DFT results

DFT-r2SCAN gives the Mg-Zr-Cd compound Mg14ZrCd (space group P-6m2) a shear modulus of 23 GPa and a Young's modulus of 58 GPa.
DFT-r2SCAN gives BaMn2O4 (space group Pbcm) a shear modulus of 52 GPa and a Young's modulus of 127 GPa.
DFT-r2SCAN predicts that the Fe-Co-Ga compound Fe7Co4Ga (space group Cmmm) has a shear modulus of 104 GPa and a Young's modulus of 264 GPa.
DFT-r2SCAN predicts that HoRhO3 (space group Pnma) has a shear modulus of 79 GPa and a Young's modulus of 211 GPa.
DFT-r2SCAN predicts that NbCuSi (niobium copper silicide) (space group Pnma) has a shear modulus of 104 GPa and a Young's modulus of 266 GPa.
r²SCAN+U gives LuMoO4 (lutetium molybdenum oxide) (space group C2/c) a shear modulus of 80 GPa and a Young's modulus of 208 GPa.
DFT-r2SCAN gives CdGaON (space group Pca21) a shear modulus of 53 GPa and a Young's modulus of 143 GPa.
r²SCAN+rVV10 gives zinc-blende ZnPo a shear modulus of 20 GPa and a Young's modulus of 52 GPa.
DFT-r2SCAN gives Ti3Mn2Hg (space group P4/mmm) a shear modulus of 50 GPa and a Young's modulus of 126 GPa.
DFT-r2SCAN predicts that Sc4V23NiGe24 (space group C2) has a shear modulus of 102 GPa and a Young's modulus of 245 GPa.
r²SCAN+rVV10 gives Zr2CuSb3 (zirconium copper antimonide) (space group P-4m2) a shear modulus of 50 GPa and a Young's modulus of 128 GPa.
DFT-r2SCAN gives the Ir-Pt compound Ir7Pt (space group Fm-3m) a shear modulus of 213 GPa and a Young's modulus of 535 GPa.
r²SCAN+rVV10 gives inverse spinel dizinc stannate (space group P4122) a shear modulus of 64 GPa and a Young's modulus of 172 GPa.
r²SCAN+rVV10 gives Cu4TiTe4 (space group I-42m) a shear modulus of 29 GPa and a Young's modulus of 75 GPa.
DFT-r2SCAN predicts that Zr3PdC (zirconium palladium carbide) (space group Cmcm) has a shear modulus of 68 GPa and a Young's modulus of 178 GPa.
r²SCAN+rVV10 gives Na2Ni(C3H2O3N3)4·6H2O (space group P-1) a shear modulus of 11 GPa and a Young's modulus of 28 GPa.
r²SCAN+rVV10 predicts that Ag16PdIn15Te24Se8 (space group P1) has a shear modulus of 13 GPa and a Young's modulus of 36 GPa.
DFT-r2SCAN gives Ta3Si (tantalum silicide) (space group P42/n) a shear modulus of 96 GPa and a Young's modulus of 252 GPa.
DFT-r2SCAN gives the Mn-Co compound Mn2Co (space group Imma) a shear modulus of 85 GPa and a Young's modulus of 208 GPa.
DFT-PBEsol gives SrIr2Ge2 (strontium iridium germanide) (space group I4/mmm) a shear modulus of 74 GPa and a Young's modulus of 182 GPa.
r²SCAN+rVV10 gives the Ti-Ta-Re compound TiTa6Re5 (space group P4/mmm) a shear modulus of 143 GPa and a Young's modulus of 365 GPa.
DFT-r2SCAN predicts that HfZr5C6 (hafnium zirconium carbide) (space group C2/m) has a shear modulus of 175 GPa and a Young's modulus of 420 GPa.
DFT-r2SCAN predicts that Ca3Y2Si3O12 (space group Pnma) has a shear modulus of 55 GPa and a Young's modulus of 142 GPa.
DFT-r2SCAN gives Tb2NiSi (space group Amm2) a shear modulus of 36 GPa and a Young's modulus of 94 GPa.
DFT-r2SCAN gives Ta4MoSb4 (tantalum molybdenum antimonide) (space group I4/m) a shear modulus of 58 GPa and a Young's modulus of 145 GPa.
DFT-r2SCAN gives ScHfGe4 (scandium hafnium germanide) (space group Amm2) a shear modulus of 72 GPa and a Young's modulus of 175 GPa.
DFT-r2SCAN predicts that BaCa2MgSi2O8 (space group P-3) has a shear modulus of 66 GPa and a Young's modulus of 166 GPa.
DFT-PBEsol gives B2 PdAl (space group Pm-3m) a shear modulus of 57 GPa and a Young's modulus of 154 GPa.
DFT-r2SCAN gives Ta4NbC4 (tantalum niobium carbide) (space group I4/m) a shear modulus of 180 GPa and a Young's modulus of 445 GPa.
DFT-PBEsol gives SrPt3Al2 (space group P6/mmm) a shear modulus of 76 GPa and a Young's modulus of 193 GPa.
DFT-r2SCAN predicts that Ti8C3N4 (space group C2/m) has a shear modulus of 182 GPa and a Young's modulus of 442 GPa.
r²SCAN+U+rVV10 gives Cu3SiO4 (space group Cccm) a shear modulus of 23 GPa and a Young's modulus of 64 GPa.